Simulation summary

When the aqueous cleavage of the In-O bond of In(OH)F(H2O)-OIn(OH)2(H2O) (a cluster model of In2O3) by acid hydrolysis with H3O⁺ (3 further explicit waters, etchant at 1 mol/L, hydrolysis) is calculated with ωB97M-V/SMD//B3LYP-D4 (remark: this method missed its lab check; the metal has fewer neighbors than in many solids, so may react far more easily than its film; the metal may hold too few waters; ωB97M-V's barriers on metals are below measured ones; forms with a further bridge, which can be much lower, were left out), the Gibbs energy barrier at 25 °C (largest rise from the reactants or any minimum reached first) is 42.4 kJ/mol and the log10 of the Eyring rate per bond in s⁻¹ (25 °C, 1 mol/L of etchant) is 5.4.